hexagonal NbS2 (P63/mmc, no. 194) | optB88-vdW | density of states within about 0.4 eV of the Fermi level 0.599 states/eV per atom
trigonal CV2 (P-3m1, no. 164) | DFT-LDA (remark: doubtful: the average over energy may be far from the value at the Fermi level itself, and can even change the other way) | density of states within about 0.4 eV of the Fermi level 0.658 states/eV per atom
trigonal Ti4SnSb (P-3m1, no. 164), superlattice period 2 + 2 | r²SCAN | density of states within about 0.4 eV of the Fermi level 0.966 states/eV per atom
cubic Zr3Cd (Pm-3n, no. 223) | HSE12 | density of states within about 0.4 eV of the Fermi level 0.507 states/eV per atom
tetragonal TiIr (P4/mmm, no. 123) | r²SCAN | density of states within about 0.4 eV of the Fermi level 0.844 states/eV per atom
Fe4CoIr7 (Cmmm) | r²SCAN (remark: not the ground state) | density of states within about 0.4 eV of the Fermi level 1.002 states/eV per atom | spin polarisation near the Fermi level -8.50 % | largest spin moment on one atom 3.104 μB
tetragonal Ti4ZnRh (P4/mmm, no. 123), superlattice period 1 + 1 | PBEsol+SOC | density of states within about 0.4 eV of the Fermi level 0.748 states/eV per atom
tetragonal Ti4Mn3Rh (P4/mmm, no. 123) | DFT-LDA | density of states within about 0.4 eV of the Fermi level 0.888 states/eV per atom